First-principles data

r2SCAN run on InGa3Al2N6 in C222, (001) biaxial strain, ε = -2% finished: static dielectric constant = 9.5
WC run on NbMoSi in Pnma (remark: doubtful: it includes the strain energy of another functional's geometry) finished: E_form = -0.52 eV/atom
r2SCAN run on Ti5Ru6 in Immm, (100) biaxial strain, ε = -1% finished: V/N = 14.9 Å³ per atom
PBEsol run on SrCu2GeS4 in I-42m finished: c33 = 49.73 GPa, c44 = 22.25 GPa, VRH Poisson's ratio = 0.362, longitudinal acoustic velocity (polycrystalline average) = 4.464 km s⁻¹, transverse wave speed c_T in a polycrystalline solid = 2.078 km s⁻¹, Debye temperature Θ_D from the average sound velocity = 257.3 K
HSE06 run on C12H28NiP2Se4 in P2_1/c, under an applied pressure of 1.5 GPa (remark: doubtful) finished: hole effective mass m_h* harmonically averaged over directions = 4.320 m0
r2SCAN run on Pt2In3 in P-3m1 finished: calculated bandgap = 0.00 eV
PBEsol run on LaTaN2O in Fmmm, (001) biaxial strain, ε = +1.5% finished: V/N = 13.2 Å³ per atom
HSE06 run on Rb2MgCdF6 in Fm-3m, +2% biaxial strain in the (001) plane finished: average electron effective mass = 0.53 m0